diamond cubic Si in Fd-3m, Au on Si's site next to N on Si's site, charge +1, spin 1/2, about C1 symmetry, nucleus: Si with 4 Si at 2.32 to 2.36 Å, 6.09 Å from the atom with the most spin by PBEsol on HSE06 geometries → Voronoi atomic spin population ρ 0.039 electrons
Ta4N5 in I4/m, dissolved Al, rich limits set by the pure elements or spontaneous vacancies, ignoring other compounds by RPBE on r2SCAN geometries (remark: not checked against measurements) → equilibrium activation energy for diffusion by the interstitial mechanism, relative to its most stable site (Ta-rich limit) 4.83 eV, equilibrium activation energy for diffusion by the interstitial mechanism, relative to its most stable site (N-rich limit) 6.59 eV
bcc W, vacancy-mediated Sn diffusion on the W sublattice, path: the lowest for long-range travel by RPBE (remark: the same calculation in PBEsol missed its lab check) → lowest eigenvalue of the saddle-point elastic dipole tensor relative to the orientation-averaged ground state (positive for lattice expansion) -2.8 eV, second-largest eigenvalue of the migration dipole tensor P_sad − ⟨Pgs⟩, ground state averaged over its orientations, positive sign for dilation 1.8 eV, largest eigenvalue of ΔPij = Pij(saddle) − ⟨Pij(ground state)⟩ averaged over orientations (positive for lattice expansion) 6.3 eV
low-density a-InGaZnO4 model with ρ = 5.24 g·cm⁻³, O atom (bonded to 1 In, 1 Ga and 1 Zn; 3.07 Å from the defect) at an O vacancy (charge 0; the missing O was bonded to 2 Ga and 1 Zn; nearest metals Ga at 1.5 Å, Ga at 1.6 Å, Zn at 1.9 Å, Zn at 3.1 Å and Ga at 3.7 Å) by LAK on r2SCAN geometries (remark: such values missed their lab check; a learned potential made the glass) → ¹⁷O quadrupolar coupling constant C_Q 4.28 MHz
non-crystalline In–Ga–Zn oxide with [In]:[Ga]:[Zn] = 5:1:3, In atom (bonded to 5 O; 3.93 Å from the defect) at an O vacancy holding two H (charge 0; as two H on metals; the missing O was bonded to 3 In and 1 Zn; nearest metals In at 1.9 Å, In at 2.5 Å, In at 2.5 Å, Zn at 2.6 Å and In at 3.6 Å) by r2SCAN (remark: such values missed their lab check, which had only other elements; a learned potential made the glass) → ¹¹⁵In quadrupolar coupling constant C_Q 161 MHz, EFG asymmetry parameter η 0.64
bare beta-Si3N4(0001), reaction SiMe3(NMe2) → SiMe3* + NMe2* (dissociative adsorption), 1.50 nm² simulation cell by ωB97M-V//r2SCAN+rVV10 (remark: not checked against measurements) → pre-reaction adsorption energy, negative when bound -2.62 eV, reaction energy from separated reactants to product -3.56 eV
an isolated pair of neutral Zn and Tl atoms, lowest electronic state found, relative to the separate atoms by scalar-relativistic ωB97M-V (remark: not checked against measurements) → interatomic potential energy U(r) at r = 0.8 Å 518.8 eV, interatomic potential energy U(r) at r = 0.9 Å 322.6 eV, interatomic potential energy U(r) at r = 1 Å 205.7 eV
S-doped InGaZnO4 (R3m, 6.25% of O sites substituted, 3.1×10²¹ cm⁻³), crystal with Ga and Zn in separate layers, periodic array of neutral dopants, site beside 1 Ga and 3 Zn, at the undoped r2SCAN lattice, site symmetry 3m, no spin-orbit coupling by LAK on r2SCAN geometries (remark: the same calculation in HSE06 missed its lab check; another form is close in energy, and other methods may prefer it) → calculated doping-induced band gap change between the host-like band edges -0.154 eV
amorphous indium gallium zinc oxide (In:Ga:Zn = 3:2:1 in atomic ratio) with interstitial oxygen, at a site where it rests at charge 0 as a peroxide ion, with O bonded to Zn at 2.10 Å, In at 2.13 Å, In at 2.37 Å, and O bonded to Ga at 2.08 Å, In at 2.27 Å, In at 2.58 Å by HSE06 (remark: a learned potential made the glass; not checked against measurements, and a related check on crystals missed; one site in one model) → transition level ε(2-/0) measured from the VBM 1.45 eV
gaseous GaMeF, name: fluoro(methyl)gallium by B2GP-PLYP-D3(BJ)//ωB97X-D3(BJ) (remark: not checked against measurements) → vertical ionisation energy (VIE) 8.34 eV, adiabatic ionisation energy 7.25 eV, electron affinity at the fixed neutral geometry 1.23 eV, electron affinity (adiabatic) 1.59 eV, VDE (anion) 1.82 eV
bare Ru(0001), C atom (bonded to 3 H and C) of intact adsorbed HexSH, coverage 0.99 per nm² by r2SCAN+rVV10 (remark: at best metastable, as a reacted form is lower) → shortest C–H bond 1.09 angstrom, max. C-H bond distance 1.10 angstrom, C-C bond distance 1.52 angstrom, z − z(top heavy atom of the adsorbate-free surface) 3.6 angstrom
Mo(110), with half a layer of O in threefold hollows (2×1), C atom (bonded to 3 H and O; C-O 1.45 Å; one of 2 alike) of intact adsorbed Hf(OMe)4, coverage 0.89 per nm² by RPBE ΔSCF on r2SCAN+rVV10 geometries (remark: its lab check passed, but had no case like this) → BE(C 1s) relative to the Fermi edge with single-line experimental calibration 285.79 eV